optB88-vdW predicts that a neutral Sc-site vacancy (8-fold site) in MgSc4PtCu2 [R-3m, no. 166] (32 atoms per supercell, pure elements as reference) (remark: doubtful: it includes the strain energy of another functional's geometry) has a formation energy of 1.46 eV.

HSE06 gives a neutral Ca vacancy (site 2 of 3) in SrCa5Ag6 [P2/m] (24-atom cell, from the pure elements) (remark: doubtful: it includes the strain energy of another functional's geometry) a formation energy of 0.68 eV.

PET-OMat-S (machine-learned potential) gives a neutral Cd vacancy (site 1 of 8) in Cd8S3Se5 [P3m1] (48-atom cell, from the pure elements) a formation energy of 3.39 eV.

LDA predicts that neutral antisite Zr on the Ga sublattice in ZrRuCoGa [F-43m, no. 216] (32 atoms per supercell, pure elements as reference) (remark: doubtful: it includes the strain energy of another functional's geometry) has a formation energy of 0.37 eV.

PBEsol predicts that neutral C at an interstitial site in TaIr7 [Fm-3m, no. 225] (32-atom simulation cell, Ta-rich chemical potentials) (remark: doubtful) has a formation energy of 2.01 eV.

PBEsol predicts that a neutral Mo vacancy (site 1 of 2) in WMo5Al2 [P-4m2] (32-atom cell, from the pure elements) has a formation energy of 3.58 eV.

PBEsol predicts that a neutral Tl-on-Ba antisite in Ba2TlNbO6 [R-3] (30-atom cell, from the pure elements) has a formation energy of 6.02 eV.

MACE-MPA-0 (machine-learned potential) predicts that a neutral Si-site vacancy in WMn2Si [P4/mmm, no. 123] (32 atoms per supercell, pure elements as reference) has a formation energy of 2.93 eV.

PBEsol gives a neutral Pd-on-In antisite in SrPd2InSi [P4/nmm] (30-atom cell, from the pure elements) a formation energy of 0.16 eV.

r2SCAN+D3(BJ) gives neutral N at an interstitial site in Ba4In2O [P21/m, no. 11] (28 atoms per supercell, pure elements as reference) (remark: doubtful: it includes the strain energy of another functional's geometry) a formation energy of -0.94 eV.

TM predicts that a neutral Se-site vacancy (site 2 of 3) in Hf2TaSe3Te3 [P3m1, no. 156] (36 atoms per supercell, pure elements as reference) (remark: doubtful: it includes the strain energy of another functional's geometry) has a formation energy of 4.16 eV.

HSE06 gives a neutral Hg-on-In antisite in RbHg2InTe4 [I222] (32-atom cell, from the pure elements) (remark: doubtful: it includes the strain energy of another functional's geometry) a formation energy of 1.76 eV.

PET-OMat-S (machine-learned potential) predicts that neutral antisite Ag on the Ca sublattice in CaAgCu4 [F-43m, no. 216] (24 atoms per supercell, pure elements as reference) has a formation energy of 0.99 eV.

PBEsol gives a neutral Al-site vacancy in Ca2GaAl [Cmcm, no. 63] (32 atoms per supercell, pure elements as reference) a formation energy of 1.33 eV.

HSE06 predicts that neutral antisite S on the Mo sublattice in TiMo2TaS8 [P-6m2, no. 187] (36 atoms per supercell, pure elements as reference) (remark: doubtful: it includes the strain energy of another functional's geometry) has a formation energy of 6.10 eV.

LDA gives neutral antisite Al on the Hf sublattice in Hf2Ti2Al3 [Cmmm, no. 65] (28 atoms per supercell, pure elements as reference) (remark: doubtful: it includes the strain energy of another functional's geometry) a formation energy of 0.79 eV.